First-principles data

## ZrCu5Al7 (space group C2), neutral Cu-on-Al antisite (next to 6 Al and 4 Cu), 26-atom cell
DFT-r2SCAN results
DOS within ~0.4 eV of EF: 0.256 states/eV per atom

## Ag9Ga2Sn (space group P4/mmm, No. 123)
LAK results
remark: doubtful
DOS within ~0.4 eV of EF: 0.328 states/eV per atom

## NbCoAl5 (space group P4/mmm, No. 123)
DFT (LDA) results
DOS within ~0.4 eV of EF: 0.511 states/eV per atom

## Ba2Au6Ge3 (space group P31m, No. 157), Ge(Au)[0] (4-fold site), 33 atoms per supercell
TM results
DOS within ~0.4 eV of EF: 0.408 states/eV per atom

## Ca3Al2Si2 (space group C2/m, No. 12), Ge(Al), substituted fraction x = 1/10
DFT-PBEsol results
DOS within ~0.4 eV of EF: 0.364 states/eV per atom

## V5RuSi2 (space group P-4m2, No. 115), Ge(Si), substituted fraction x = 1/8
DFT-PBEsol results
DOS within ~0.4 eV of EF: 0.603 states/eV per atom

## Sc3ZnAl3Si2 (space group P-62m, No. 189), Au(Zn), dopant: Au, 25%
DFT-PBEsol results
DOS within ~0.4 eV of EF: 0.509 states/eV per atom

## AgCu2Cl4 (space group P-42m, No. 111), Cd(Cu), substituted fraction x = 1/8
DFT-PBEsol results
DOS within ~0.4 eV of EF: 0.835 states/eV per atom
electron spin polarization in an energy window around EF: -18.22 %
largest on-site spin moment: 0.205 μ_B

## Mg3Sc2Au2Zn (space group P-4m2, No. 115)
DFT-HSE06 results
DOS within ~0.4 eV of EF: 0.405 states/eV per atom

## Y5Ge3 (space group P63/mcm, No. 193), Sn(Ge), substituted fraction x = 1/12
r2SCAN+rVV10 results
DOS within ~0.4 eV of EF: 0.529 states/eV per atom

## BaPtAl2 (space group Cmcm, No. 63)
DFT-HSE06 results
DOS within ~0.4 eV of EF: 0.448 states/eV per atom

## HfZrMoSi2 (space group Cmmm)
DFT-r2SCAN results
DOS within ~0.4 eV of EF: 0.347 states/eV per atom
Hill shear modulus: 113.8 GPa
isotropic Young's modulus in the Voigt–Reuss–Hill (VRH) scheme: 281.2 GPa
Hf2MoSi2–Zr2MoSi2 mixing energy (P4/mbm endmembers as reference): 0.415 meV/atom
polycrystalline Poisson's ratio ν (Hill average): 0.235
longitudinal sound speed in the polycrystalline material: 6.288 km s⁻¹